Computed values

compound & system & method & remark & result \\
\hline
a 4-atom Bi cluster on Rh(111) & lowest form found, unreacted with the surface & RPBE & the same calculation in r2SCAN+rVV10 missed its lab check; a larger cell may hold a lower, longer shape & average adatom–adatom binding energy per atom of the cluster, isolated-adatom reference (positive = attractive) -0.04 eV; E$_{b}$/n relative to isolated gas-phase atoms (positive = bound) 3.59 eV; dissociation energy into adsorbed 2-atom and 2-atom clusters -0.17 eV \\
Si(001) surface covered with Si$_{2}$N$_{2}$O & Si dangling bond (backed by three Si, a centre of the Pb family) with N in place of the Si near the interface, depth in Si = 0.9 Å, relative to interface 1 & HISS & one site in one model; one charge is only metastable; a nearby site is lower; a lower state of another sort isn't counted; the same calculation in HSE06 missed its lab check & E$_{t}$ − E$_{v}$ (+1/0), Si -0.13 eV \\
180° ferroelectric domain wall parallel to (010) in the polar orthorhombic (Pca2_1) phase of ZrO$_{2}$ & Pbca-like wall, sign-reversed tetragonal mode, polar layers in register, strains normal to the polar axis ε$_{a}$ = 0%, ε$_{b}$ = -3% & HSE06 on r2SCAN+rVV10 geometries & not checked against measurements & theoretical energy band gap (of a single domain, on the supercell's k-mesh) 5.45 eV; theoretical energy band gap (with the walls, on the supercell's k-mesh) 5.42 eV \\
amorphous SnO$_{2}$ network & reaction Sn-O + H2O → Sn-OH + H-O of one molecule with one Sn-O bond, for one representative 2.05 Å Sn–O bond, attacked Sn coordinated by 6 O, leaving O by 3 Sn, at 102° and 130° to the breaking bond & rev-vdW-DF2 on r2SCAN+rVV10 geometries & the same calculation in r2SCAN+rVV10 missed its lab check on reaction energies; a learned potential made the glass; other bonds change too; the search is unsure in glasses with a metal; the attacked bond doesn't fully break; includes a lasting rearrangement of the glass & ΔE$_{r}$ with respect to the isolated gas molecule and the empty glass host (exothermic if < 0) 0.95 eV \\
reaction SiH$_{3}$N(CH$_{3}$)$_{2}$* → N(CH$_{3}$)$_{2}$* + SiH$_{3}$* on Si-terminated C54-TiSi$_{2}$(111) precovered with 5.9 I per nm² & surface cell area 1.36 nm² & harmonic transition-state theory on optB88-vdW//rev-vdW-DF2 & the same calculation in rev-vdW-DF2 missed its lab check on clean surfaces' barriers; an adsorbed state may be short-lived; the layer has a lower arrangement that the search missed; the surface itself rearranges; may be too fast, as any rise to the separated fragments isn't counted & lg(k$_{fwd}$/s⁻¹) at 200 °C 1.3; lg(k$_{fwd}$/s⁻¹) at 300 °C 2.7; lg(k$_{fwd}$/s⁻¹) at 400 °C 3.7 \\
amorphous Si$_{2}$N$_{2}$O with surface concentrations [NH$_{2}$] = 1.7 nm⁻², [OH] = 3.4 nm⁻² and [NH] = 3.4 nm⁻² & etch step (*NH)(*O)SiF2 + HCl(g) → (*NH)SiClF2 + *OH (HCl breaking the Si-O back bond; once the site has reacted with 1 HF), Si centre, initial d(Si–F) = 1.58, 1.60 Å, d(Si–O) = 1.62 Å, d(Si–N) = 1.68 Å, breaking the bond initially 1.62 Å long, 1.18 nm² cell & HSE06-D3(BJ)//r2SCAN+rVV10 & r2SCAN+rVV10 missed its lab check on barriers; a higher saddle may lie on the way; its edge-sharing tetrahedra may be unusually reactive; one patch of a glass that a learned potential made; one site of one small amorphous model; the saddle covers only a later part of the step; the saddle covers only part of the step; the surface is metastable, as it has a lower form & reverse activation barrier 1.00 eV \\
elementary reaction cyclo[CH$_{2}$CH$_{2}$CH$_{2}$CH$_{2}$CH$_{2}$CH$_{2}$CHCH]_ads → cyclo[CH$_{2}$CH$_{2}$CH$_{2}$CHCH$_{2}$CH$_{2}$CHCH]_ads + H_ads over Al/Cu-terminated eta2-CuAl(001) (axis setting b < c < a) & - & optB88-vdW//rev-vdW-DF2 & not checked against measurements & surface reaction energy ΔE, each adsorbate in its own cell 0.36 eV \\
Fd-3m Ge with [Se_Ge] = 1.4×10²¹ cm⁻³ (3.12% of lattice sites) & neutral dopants in a periodic supercell, lattice constants fixed at the undoped r2SCAN values, -43m site symmetry & r2SCAN & not checked against measurements & mean radius R$_{1}$ of the first coordination shell of Se 2.617 angstrom; Se offset from the regular lattice position 0.00 angstrom; ⟨d$_{NN}$⟩ of the replaced atom in the pure host 2.458 angstrom \\